Computed values

## orthorhombic BaSi4O9 in Ama2, orthorhombic
a search for surface states (r2SCAN) results
computed extension of filled surface states into the gap from the valence band edge: 0.34 eV

## triclinic Ba2GeSi7O18 in P1, triclinic
a search for surface states (r2SCAN) results
computed extension of filled surface states into the gap from the valence band edge: 0.35 eV